Calculated properties

| crystal | case | theory | remark | net Sc growth per cycle (100 °C) [atoms/nm²] |
|---|---|---|---|---|
| thermal ALD of ScSi on Sc/Si-terminated ScSi(010) (axes c < a < b) from Sc(MeCp)3, then SiH2Cl2 | doses: 10 Pa for 2 s then 100 Pa for 10 s, with 5 s purges | a mean-field microkinetic model on rev-vdW-DF2 (worse than guessing on published processes) | this model missed its lab check; the model has no silicide that is richer in Si; growth from the precursor alone may be false; the precursor already loosens a ligand as it lands; the model has no sink for the precursor's carbon, so any that stays limits growth; no growth of ScSi; that may be false, as this functional puts deposition too far uphill | 0.00 |